Calculated properties

Rb4SrPu3O12 (Im-3m) | r2SCAN shifted to the HSE06 gap | α_direct at λ = 589 nm: 0.00 per μm | ideal solar cell efficiency for a 0.5 μm thick absorber with direct absorption only: 15.9 %
cubic DyY3N4 (Pm-3m) | r2SCAN shifted to the HSE06 gap | α_direct at λ = 589 nm: 19 per μm | ideal solar cell efficiency for a 0.5 μm thick absorber with direct absorption only: 23.6 %
tetragonal Li6CrO5Br (I-4m2) | r2SCAN+U shifted to the HSE06 gap | α_direct at λ = 589 nm: 0.00 per μm | ideal solar cell efficiency for a 0.5 μm thick absorber with direct absorption only: 6.3 %
cubic NbMnCoAl (F-43m) | r2SCAN shifted to the HSE06 gap | α_direct at λ = 589 nm: 56 per μm | ideal solar cell efficiency for a 0.5 μm thick absorber with direct absorption only: 32.3 %
cubic Cs4CaSn3Br12 (Im-3m) | r2SCAN+rVV10 shifted to the HSE06 gap | α_direct at λ = 589 nm: 3.6 per μm | ideal solar cell efficiency for a 0.5 μm thick absorber with direct absorption only: 23.3 %
cubic sodium polonide (Na2Po) (Fm-3m) | r2SCAN shifted to the HSE06 gap + SOC | α_direct at λ = 589 nm: 5.6 per μm | ideal solar cell efficiency for a 0.5 μm thick absorber with direct absorption only: 31.6 %
cubic MoSCl (F-43m) | r2SCAN shifted to the HSE06 gap | α_direct at λ = 589 nm: 1.0 per μm | ideal solar cell efficiency for a 0.5 μm thick absorber with direct absorption only: 18.7 %
Hg3Se2F2 (I213) | r2SCAN shifted to the HSE06 gap | α_direct at λ = 589 nm: 0.00 per μm | ideal solar cell efficiency for a 0.5 μm thick absorber with direct absorption only: 5.9 %
cubic CsKTlBi (F-43m) | r2SCAN+rVV10 shifted to the HSE06 gap | α_direct at λ = 589 nm: 54 per μm | ideal solar cell efficiency for a 0.5 μm thick absorber with direct absorption only: 0.3 %
cubic Tl3NbSe4 (I-43m) | r2SCAN+rVV10 shifted to the HSE06 gap | α_direct at λ = 589 nm: 0.00 per μm | ideal solar cell efficiency for a 0.5 μm thick absorber with direct absorption only: 10.1 %
cubic cesium hexabromoselenate (Cs2SeBr6) (Fm-3m) | r2SCAN+rVV10 shifted to the HSE06 gap | α_direct at λ = 589 nm: 0.00 per μm | ideal solar cell efficiency for a 0.5 μm thick absorber with direct absorption only: 6.8 %
Er2MgSe4 (Fd-3m) | r2SCAN+rVV10 shifted to the HSE06 gap | α_direct at λ = 589 nm: 0.00 per μm | ideal solar cell efficiency for a 0.5 μm thick absorber with direct absorption only: 4.2 %
cubic Cs4(O2)6Br (Im-3) | r2SCAN shifted to the HSE06 gap | α_direct at λ = 589 nm: 0.00 per μm | ideal solar cell efficiency for a 0.5 μm thick absorber with direct absorption only: 21.8 %
cubic ZnMo2O4 (Fd-3m) | r2SCAN+U shifted to the HSE06 gap | α_direct at λ = 589 nm: 0.00 per μm | ideal solar cell efficiency for a 0.5 μm thick absorber with direct absorption only: 3.3 %
cubic strontium yttrium ruthenate (Sr2YRuO6) (Fm-3m) | r2SCAN shifted to the HSE06 gap | α_direct at λ = 589 nm: 0.00 per μm | ideal solar cell efficiency for a 0.5 μm thick absorber with direct absorption only: 5.0 %
In7AlSb8 (F-43m) | r2SCAN+rVV10 shifted to the HSE06 gap | α_direct at λ = 589 nm: 38 per μm | ideal solar cell efficiency for a 0.5 μm thick absorber with direct absorption only: 17.0 %